First-principles data

PET-MAD-S 1.6 (machine-learned potential) predicts that Ga$_{2}$AuLa in R$\bar{3}$m (+1.5% isotropic strain within the (0001) plane) has a cell volume per atom of 22.4 Å³/atom. HSE predicts that GaZnAu in P$\bar{6}$2m has a computed energy band gap of 0.00 eV.